Computed values

| Formula | Case | Theory | Remark | Energy change on moving the solute from a substitutional site in bulk Ru to the most stable segregation site [eV] |
|---|---|---|---|---|
| Cr at the (10-12)[1-210] symmetric tilt grain boundary in hcp Ru | one solute atom per 0.69 nm² | DFT-PBEsol | the same calculation in r2SCAN missed its lab check | -0.51 |